First-principles data

r²SCAN predicts that BaP2TeO8 in R32, No. 155 has an average Bader volume of Ba of 24.4 Å3, an average Bader volume of P of 2.8 Å3, an average Bader volume of Te of 14.2 Å3 and an average Bader volume of O of 15.2 Å3.
r²SCAN predicts that SrPt2CuAl in I-4m2 has an average Bader volume of Sr of 17.4 Å3, an average Bader volume of Pt of 28.5 Å3, an average Bader volume of Cu of 13.9 Å3 and an average Bader volume of Al of 7.6 Å3.